Computed values

BaVN2 [Cmce] / DFT (r2SCAN) / energy of formation: -1.29 eV/atom
Nb3S2 [I4/mmm] / DFT (r2SCAN) / energy of formation: -0.87 eV/atom